When O at an interstitial site in amorphous InGaZnO4 formed by cooling at 3 K/ps (at a site where it rests at charge 0 as a peroxide ion, with O bonded to Ga at 2.02 Å, In at 2.22 Å, and O bonded to In at 2.16 Å, In at 2.24 Å) is calculated with DD-PBE0 (remark: a learned potential made the glass; not checked against measurements, and a related check on crystals missed; a single hole may be bound too weakly; one site in one model), the (-1/0) thermodynamic transition level below the conduction band edge is 1.18 eV, the (-2/-1) thermodynamic transition level below the conduction band edge is 1.67 eV, the acceptor ionization energy (-1/0) is 2.50 eV and the (-2/-1) thermodynamic transition level above the valence band edge is 2.01 eV.
When N_O in a-Ga2O3 (at an O site originally bonded to Ga at 1.86 Å, Ga at 1.90 Å, Ga at 1.92 Å) is calculated with r2SCAN (remark: a learned potential made the glass; not checked against measurements, and a related check on crystals missed; the RPA puts such levels lower in energy; one site in one model), the (-1/+1) thermodynamic transition level below the conduction band edge is 1.21 eV.